Computed values

* cubic molybdenum [Im-3m], atomic Si_ads on the (110) face, unreconstructed vicinal (5 4 -1) surface, steps along [1-11], 11.5 Å terraces, one Si per 8.1 Å of step, Si at the step bonded to 2 step-foot, 1 terrace and 1 step-edge Mo: PBEsol (remark: not checked against measurements) energy relative to its best terrace site -0.81 eV
* cubic nickel monoaluminide [Pm-3m], atomic F_ads on the (110) face, stepped (5 4 -1) surface without reconstruction, 10.5 Å terraces, step edges parallel to [1-11], one F for every 9.9 Å of step, at the terrace center and 2-fold coordinated by terrace Al: PBEsol (remark: not checked against measurements) energy relative to its best terrace site 0.00 eV